DFT results

Within transition-state theory on optB88-vdW//r2SCAN+rVV10, the reaction Hf(NMe2)4 → Hf(NMe2)3* + NMe2* (Hf(NMe2)4 = tetrakis(dimethylamido)hafnium) at a full inhibitor layer of butanal (bound by butanal → C4H7O* + ½ H2; 5.9 per nm²), less one molecule per cell, on clean Mo(110) surface (surface cell area 1.54 nm², p = 10 Pa) (remark: not checked against measurements; from a constrained structure, not a true saddle; with estimated vibrations) is found to have a base-10 logarithm of the unimolecular rate constant from the adsorbed state in s⁻¹ at 250 °C of -39.8.